Computed values

CaSnC2O6 in R-3, +3% biaxial strain in (0001), no Poisson relaxation by GGA-PBEsol -> energy relative to the unstrained cell 12.72 meV/atom, mean in-plane stress, positive in tension 5.299 GPa
Ag12CuIn3 in P4/mmm, uniaxial strain ∥ [110]: +2.4%, transverse dimensions constant by PET-OMAD-S (machine-learned potential) -> energy relative to the unstrained cell 4.106 meV/atom, uniaxial stress, positive in tension 3.026 GPa
C2H6N10O2 in P-1, (001) in-plane biaxial strain of +1% by r²SCAN+D3(BJ) -> energy relative to the unstrained cell 0.323 meV/atom, mean in-plane stress, positive in tension 0.577 GPa
rock-salt gallium nitride in Fm-3m, (110) in-plane biaxial strain of -0.75% by GFN1-xTB (tight binding) -> energy relative to the unstrained cell 0.868 meV/atom, mean in-plane stress, positive in tension -1.752 GPa
NaGaTe2 in P-4m2, +1% biaxial strain in the (001) plane, other dimensions held by vdW-DF-C09 -> energy relative to the unstrained cell 1.262 meV/atom, mean in-plane stress, positive in tension 0.579 GPa
Au3Cu7 in C2/m, -1.2% strain applied along the [100] axis by MACE-MPA-0 (machine-learned potential) -> energy relative to the unstrained cell 0.698 meV/atom, uniaxial stress, positive in tension -1.350 GPa
niobium tetratelluride in P4/mcc, +1.5% biaxial strain in (100), no Poisson relaxation by MACE-MPA-0 (machine-learned potential) -> energy relative to the unstrained cell 3.979 meV/atom, mean in-plane stress, positive in tension 1.384 GPa
BaCu2S2 in I4/mmm, -1.5% strain applied along the [110] axis by GGA-PBEsol -> energy relative to the unstrained cell 1.036 meV/atom, uniaxial stress, positive in tension -1.167 GPa
FeCu2 in Fmmm, +1.5% biaxial strain in (001), no Poisson relaxation by MACE-MPA-0 (machine-learned potential) (remark: not the ground state) -> energy relative to the unstrained cell 4.662 meV/atom, mean in-plane stress, positive in tension 3.972 GPa
PtSCl2 in P-1, (100) in-plane biaxial strain of +2.4% by r²SCAN+rVV10 -> energy relative to the unstrained cell 1.717 meV/atom, mean in-plane stress, positive in tension 0.596 GPa
MgAl2GeO6 in P-3m1, -1.6% biaxial strain in the (0001) plane by PET-OMAD-S+D3(BJ) (machine-learned potential) -> energy relative to the unstrained cell 7.161 meV/atom, mean in-plane stress, positive in tension -7.098 GPa
Pb4GeS5 in I4, (001) in-plane biaxial strain of -1.6% by PET-OMAD-S (machine-learned potential) -> energy relative to the unstrained cell 5.959 meV/atom, mean in-plane stress, positive in tension -2.505 GPa
Ti3VO8 in Immm, (100) in-plane biaxial strain of +0.75% by SevenNet-0 (machine-learned potential) -> energy relative to the unstrained cell 0.561 meV/atom, mean in-plane stress, positive in tension 1.279 GPa
Zn6STe5 in P3m1, -3% biaxial strain in the (10-10) plane by Stillinger-Weber (force field) -> energy relative to the unstrained cell 17.10 meV/atom, mean in-plane stress, positive in tension -3.631 GPa
BaScB2O6 in R-3, uniaxial strain ∥ [1-100]: +2%, transverse dimensions constant by SevenNet-0 (machine-learned potential) -> energy relative to the unstrained cell 2.354 meV/atom, uniaxial stress, positive in tension 2.746 GPa
Cu2ZnGeTe4 in I-42m, (110) in-plane biaxial strain of +0.5% by r²SCAN -> energy relative to the unstrained cell 0.392 meV/atom, mean in-plane stress, positive in tension 0.500 GPa